Calculated properties

compound	space group	theory	result	experiment
AgAsOSe	P2$_1$	r²SCAN	Pugh's ductility index (B/G) 2.66; P-wave velocity V$_P$ 2.54 km s⁻¹; shear-wave speed c$_s$ 1.27 km s⁻¹; average sound velocity 1.42 km s⁻¹; T$_D$ 153 K; minimum lattice thermal conductivity 0.37 W m-1 K-1	-
RbPbCuCl$_5$ (rubidium lead copper chloride)	C2/c	r²SCAN+U+rVV10	energy above the convex hull 92 meV per atom; ρ 3.66 g/cm^3; DFT+SOC formation energy -1.258 eV per atom	-
PaOI	C2/m	r²SCAN+rVV10	J$_s$ 0.16 T; P(E$_F$) 100 %	-
BaMg$_2$RhGa intermetallic	P4/mmm	r²SCAN	mean interband ε″ (800–2500 nm) 9.5	-
MnPt6In	Fm-3m	r²SCAN	calculated VBM–CBM gap 0.0 eV	-
tetracalcium phosphate (Ca$_4$O(PO$_4$)$_2$)	-	r²SCAN	shear modulus 44.9 GPa; Young's modulus of elasticity 115 GPa; lateral contraction ratio ν 0.28; ρ 3.09 g/cm^3; incompressibility K 84.3 GPa; universal anisotropy index A^U 0.11	density 3.05 g/cm³ (monoclinic)
C$_8$H$_{12}$Cu$_2$O$_8$P$_2$	P2$_1$/c	r²SCAN+rVV10	phosphorus 3p occupation number per atom 1.3; mean energy of the filled phosphorus 3p states measured from the valence band edge -6.00 eV; oxygen 2p occupation number per atom 5.1; mean energy of the filled oxygen 2p states measured from the valence band edge -4.17 eV	-
Ca2CrTaO6	P21/m	r²SCAN+U	second-order elastic constant C$_{44}$ 112 GPa; second-order elastic constant C$_{55}$ 117 GPa; second-order elastic constant C$_{66}$ 99.0 GPa; second-order elastic constant C$_{15}$ 3.6 GPa; second-order elastic constant C$_{25}$ -4.3 GPa; second-order elastic constant C$_{35}$ 1.5 GPa	-